DFT results

An O atom (bonded to 1 In, 1 Ga and 1 Zn; 3.60 Å from the defect) at an O vacancy holding two H (charge 0; as two H on metals; the missing O was bonded to 2 In and 1 Ga; nearest metals Ga at 1.7 Å, In at 2.0 Å, In at 2.4 Å, Ga at 3.3 Å and Zn at 3.8 Å) in low-density a-InGaZnO₄ model with ρ = 4.75 g·cm⁻³ was studied in r2SCAN (remark: not checked against measurements; a learned potential made the glass; with the core hole its sign may differ), where its initial-state O 1s core-level shift (CLS) from the mean O binding energy in the defect-free film equals -0.10 eV and its initial-state O 1s core-level shift (CLS) from the same atom's binding energy in the pristine structure equals -0.33 eV.

Within r2SCAN, an O atom (bonded to 2 In and 2 Ga; 3.30 Å from the defect) at interstitial H (charge +1; as a hydroxyl; nearest metals Ga at 2.4 Å, In at 2.6 Å, Ga at 2.9 Å, In at 3.0 Å and In at 3.2 Å) in amorphous indium-gallium oxide (1:1 In:Ga) (remark: not checked against measurements; a learned potential made the glass; without the cell's charged background, about 0.2 eV higher per unit of positive charge; with the core hole its sign may differ) is found to have an initial-state O 1s core-level shift (CLS) from the mean O binding energy in the defect-free film of 0.27 eV and an initial-state O 1s core-level shift (CLS) from the same atom's binding energy in the pristine structure of 0.42 eV.